{"compound": "L12 TaRh3", "system": "Ru substituting for Ta, sublattice concentration 1/8", "method": "DFT-r2SCAN", "average DOS within approximately ±0.4 eV of the Fermi level [states/eV per atom]": 0.720}
{"compound": "HfTiPt3Ni3", "space_group": "Fmmm", "method": "DFT-PBEsol", "formation energy from the elements [eV/atom]": -0.8}
{"compound": "CuAl2AsSe2", "space_group": "I-4m2", "method": "DFT-r2SCAN", "hole effective mass mh* harmonically averaged over directions [m₀]": 0.449}
{"compound": "La2Au3AgAl4", "space_group": "C222", "system": "Pb substituting for Al (site 2 of 3), 1 in 12", "method": "HISS", "average DOS within approximately ±0.4 eV of the Fermi level [states/eV per atom]": 0.398}